DFT results

Crystal & Case & Functional & Highest harmonic wavenumber [cm-1] \\
\hline
aqueous [CuI(H2O)4]⁺ & square pyramidal, doublet & B3LYP-D4/C-PCM with no outer waters & 3832 \\
aqueous-phase [In(C3H2O4)(H2O)4]+ & octahedral, singlet, ligand bound by 2 carboxyl O; ligand, in any protonation state: malonate & B3LYP-D4/C-PCM with no outer waters & 3799 \\
[MoO3(C6H4NO2)(H2O)]⁻ anion in water & distorted octahedral, singlet, ligand bound by 1 carboxyl O and 1 ring N; ligand, in any protonation state: picolinate & B3LYP-D4/C-PCM with no outer waters & 3833 \\
[Cu(C4H2O4)(H2O)3] in aqueous solution & square pyramidal, doublet, ligand bound by 2 carboxyl O; ligand, in any protonation state: maleate & B3LYP-D4/C-PCM with no outer waters & 3837 \\